Computed values

PbHgS2 (P3m1); r2SCAN meta-GGA (remark: doubtful); hole eff. mass (directional harmonic avg.): 0.354 mₑ
AuSn2 (R-3m), under +1.5% shear between [11-20] and [0001]; HSE06 hybrid DFT; DOS within ~0.2 eV of E_F: 0.479 states/eV per atom; Fermi-surface average of v_F: 10.49 10⁵ m/s
LaScO2 (R-3m), at 12 GPa; PBEsol+U; mean atomic volume: 17.3 Å3/atom
WPt2 (Immm), -1.5% uniaxial strain along [100]; EAM (force field) (remark: without LO-TO splitting); ω_max(Γ): 135 cm-1